First-principles data

| Crystal | Space group | Case | Functional | Remark | Nb-rich equilibrium activation enthalpy of diffusion via V_Nb, with its most stable site as the zero of energy [eV] | Equilibrium activation energy Q for diffusion via Nb vacancies in the N-rich limit, measured from its lowest-energy site [eV] |
|---|---|---|---|---|---|---|
| Nb4N3 | I4/mmm, no. 139 | solute Y atoms, rich limits set by the pure elements or spontaneous vacancies, ignoring other compounds | r²SCAN | this method missed its lab check | 5.46 | 3.83 |
| NbN | P-6m2, no. 187 | solute Mn atoms, rich limits set by the pure elements or spontaneous vacancies, ignoring other compounds | optB86b-vdW on r2SCAN geometries | the same calculation in r2SCAN missed its lab check | 6.23 | 3.56 |